Calculated properties

MgC2(100) slab in P4_2/mnm, 7.8 Å film; r²SCAN+rVV10; valence band maximum below the vacuum level 6.51 eV
Ba2HgAsBi(100) slab in Cmc2_1, 9.6 Å film; DFT-PBEsol; valence band maximum below the vacuum level 3.31 eV
In2AsSb(110) slab in Pmc2_1, 15.4 Å film; DFT-r2SCAN; valence band maximum below the vacuum level 4.87 eV
SrZnCl4 in I41/a, (001) surface, 14.3 Å film; DFT-HSE06; valence band maximum below the vacuum level 8.57 eV
CaCl2, thin film exposing the (101) face, about 14 Å thick; DFT-PBEsol; valence band maximum below the vacuum level 7.25 eV
CaOCl, neutral oxygen-site vacancy in a sheet, 24-atom cell; DFT-PBEsol; valence band maximum below the vacuum level 7.43 eV
Hg2ZnSTe2(100) slab in I-4m2, 8.7 Å film; HSEsol; valence band maximum below the vacuum level 5.54 eV
Hg2ZnTe3(010) slab in Cc, 13.5 Å film; DFT-r2SCAN; valence band maximum below the vacuum level 5.14 eV
2H-CuAlO2 in P63/mmc, (10-10) surface, 7.4 Å film; DFT-r2SCAN; valence band maximum below the vacuum level 4.77 eV
SrSiO3(010) slab in Pna2_1, 5.6 Å film; HLE17; valence band maximum below the vacuum level 6.64 eV
BiF2Cl, (001) film, about 14 Å thick (on the ordered crystal's own axes), with Br for the outermost F; DFT (LDA); valence band maximum below the vacuum level 7.57 eV
Ca4PbTe5(100) slab in I4/mmm, 9.0 Å film; r²SCAN+rVV10; valence band maximum below the vacuum level 4.71 eV
Cs2CrF6(110) slab in Fm-3m, 6.3 Å film; r²SCAN+rVV10; valence band maximum below the vacuum level 6.44 eV
Hf5SSe8Te in Cm, nanosheet, 2 layers; r²SCAN+D3(BJ); valence band maximum below the vacuum level 5.74 eV
GaAl4N2As3(11-20) slab in R3m, 7.3 Å film; DFT-r2SCAN (remark: doubtful: the cells may differ in a second way, such as a distortion that only some of them made, so their differences needn't come from the stated change); valence band maximum below the vacuum level 5.26 eV
rhombohedral V2O3(11-20) slab, 9.5 Å film; HISS; valence band maximum below the vacuum level 5.89 eV
BaAgP(11-20) slab in P6_3/mmc, 11.1 Å film; DFT (LDA); valence band maximum below the vacuum level 3.70 eV
CdHg4Se2Te3(11-20) slab in R3m, 6.8 Å film; DFT (LDA); valence band maximum below the vacuum level 5.17 eV
HgGeSb2 in I-42d, (110) surface, 4.5 Å film; DFT-PBEsol; valence band maximum below the vacuum level 4.84 eV
HgZnSe2(110) slab in I-42d, 6.3 Å film; DFT-PBEsol; valence band maximum below the vacuum level 5.52 eV
NaBeP(11-20) slab in P-6m2, 20.1 Å film; DFT-PBEsol; valence band maximum below the vacuum level 4.04 eV
Cd3HgS3Se in Cm, (010) surface, 4.2 Å film; r²SCAN+D4; valence band maximum below the vacuum level 6.17 eV
Ag2SnSe3 in Fdd2, (010) surface, 19.2 Å film; MS0; valence band maximum below the vacuum level 5.46 eV
SnGe3(001) slab in Cmcm, 6.3 Å film, hydrogen-capped; DFT-r2SCAN; valence band maximum below the vacuum level 4.72 eV